Simulation summary

| Compound | Case | Method | Remark | Result |
|---|---|---|---|---|
| free-standing (100) slab of polar orthorhombic (Pca21) ZrO₂ with 6 cation layers | polar axis c, with 1 × (3 O replaced by 2 N) on each face per 26 Å² cell | r2SCAN+rVV10 | not checked against measurements | polar displacement at the film centre normalised to bulk, projected on the bulk polarisation direction 98 %; magnitude of the in-plane cation off-centering relative to the anions at the slab center 0.284 Å; magnitude of the out-of-plane cation–anion polar displacement at the film center 0.000 Å |
| a free-standing (010) film of 6 cation layers cut from polar orthorhombic (Pca21) HfO2 | polar axis c, with 1 HF taken up on each face per 26 Å² cell | r2SCAN+rVV10 | not checked against measurements | polar displacement at the film centre normalised to bulk, projected on the bulk polarisation direction 108 %; magnitude of the in-plane cation off-centering relative to the anions at the slab center 0.310 Å; magnitude of the out-of-plane cation–anion polar displacement at the film center 0.000 Å |
| a free-standing (101) film of 8 cation layers cut from polar orthorhombic (Pca21) Hf0.5Zr0.5O2 | polar axis c, Hf and Zr in alternate planes, with 2 H2O taken up on each face per 37 Å² cell | r2SCAN+rVV10 | not checked against measurements; it may have no barrier to the lower form; only metastable | polar displacement at the film centre normalised to bulk, projected on the bulk polarisation direction 60 %; magnitude of the in-plane cation off-centering relative to the anions at the slab center 0.180 Å; out-of-plane cation displacement relative to the anions at the slab centre (towards the positive face) 0.061 Å |